Crystal	Space group	Case	Functional	Remark	Result
Ba2Se3S	P1	-	r²SCAN with spin–orbit coupling	The undoped crystal's own electrons and holes change the coefficient by 10 μV/K or more up to 10¹⁹ per cm³ at 900 K, and the second set's often at heavier doping and lower temperature too. Those values, of which some even have their sign reversed, hang on the gap, and on giving electrons and holes the same relaxation time. r2SCAN usually makes a gap too narrow. HSE06 gives these bands a gap of 1.67 eV	undoped conductivity over relaxation time (600 K) 0.00085 ×10¹⁸ per Ω m s; undoped conductivity over relaxation time (900 K) 0.046 ×10¹⁸ per Ω m s
GaCrSnO6	P42nm	at 300 K	r²SCAN+U	-	median free path (heat carriers) 14 nm; median speed (heat carriers) 3.7 km/s; median lifetime (heat carriers) 3.7 ps
BiSrO2Br	Cmcm	-	r2SCAN meta-GGA	-	calculated least direct gap with spin-orbit coupling 3.56 eV
Mo2Te3Se	P-6m2	at 600 K	r²SCAN+rVV10	-	frequency below which heat is carried in 100 nm grains (50%) 65 cm-1; frequency below which heat is carried in 100 nm grains (90%) 112 cm-1
cubic pyrochlore scandium pyrogermanate	-	conduction electrons	HSE06 with spin–orbit coupling	-	Seebeck coefficient at 900 K (doping 1e+18 per cm³) -834 μV/K; Seebeck coefficient at 900 K (doping 1e+19 per cm³) -635 μV/K; Seebeck coefficient at 900 K (doping 1e+20 per cm³) -437 μV/K; Seebeck coefficient at 900 K (doping 1e+21 per cm³) -241 μV/K
barium bismuth indium oxide Ba2BiInO6	Fm-3m	valence-band holes	r²SCAN with spin–orbit coupling	The undoped crystal's own electrons and holes change the coefficient by 10 μV/K or more up to 10¹⁹ per cm³ at 300 K, up to 10²⁰ at 600 K and up to 10²¹ at 900 K, and the second set's often at heavier doping and lower temperature too. Those values, of which some even have their sign reversed, hang on the gap, and on giving electrons and holes the same relaxation time. r2SCAN usually makes a gap too narrow. HSE06 gives these bands a gap of 0.89 eV	Seebeck coefficient at 300 K (doping 1e+18 per cm³) -116 μV/K; Seebeck coefficient at 300 K (doping 1e+19 per cm³) 181 μV/K; Seebeck coefficient at 300 K (doping 1e+20 per cm³) 346 μV/K; Seebeck coefficient at 300 K (doping 1e+21 per cm³) 171 μV/K
ZnTiAs2O6	Cm	-	r2SCAN meta-GGA	-	highest polar longitudinal frequency 813 cm-1
calcium cobalt oxide Ca3Co2O6	C2/c	-	r²SCAN+U	-	nearest neighbours (Co–O) 1.90 Å; nearest neighbours (Ca–O) 2.31 Å
orthorhombic lanthanum tantalate	-	conduction electrons	r²SCAN with spin–orbit coupling	-	Seebeck coefficient at 600 K (doping 1e+18 per cm³) -700 μV/K; Seebeck coefficient at 600 K (doping 1e+19 per cm³) -502 μV/K; Seebeck coefficient at 600 K (doping 1e+20 per cm³) -310 μV/K; Seebeck coefficient at 600 K (doping 1e+21 per cm³) -143 μV/K
In2S3	Cmc21	at 300 K	r²SCAN+rVV10	-	lattice thermal conductivity (a) 4.2 W/(m K); lattice thermal conductivity (b) 1.1 W/(m K); lattice thermal conductivity (c) 4.3 W/(m K)
indium tin telluride InSnTe	R-3m	-	r²SCAN with spin–orbit coupling	The undoped crystal's own electrons and holes change the coefficient by 10 μV/K or more up to 10¹⁸ per cm³ at 300 K, up to 10¹⁹ at 600 K and up to 10¹⁹ at 900 K, and the second set's often at heavier doping and lower temperature too. Those values, of which some even have their sign reversed, hang on the gap, and on giving electrons and holes the same relaxation time. r2SCAN usually makes a gap too narrow. HSE06 gives these bands a gap of 0.20 eV	undoped Seebeck coefficient with scattering by density of states (300 K) -74 μV/K; undoped Seebeck coefficient with scattering by density of states (600 K) -51 μV/K; undoped Seebeck coefficient with scattering by density of states (900 K) -47 μV/K
copper aluminum selenide CuAl5Se8	C2	-	r2SCAN meta-GGA	-	vibrational free energy (50 K) 37 meV/atom; vibrational free energy (100 K) 33 meV/atom; vibrational free energy (200 K) 15 meV/atom; vibrational free energy (298 K) -13 meV/atom; vibrational free energy (600 K) -140 meV/atom; vibrational free energy (1000 K) -367 meV/atom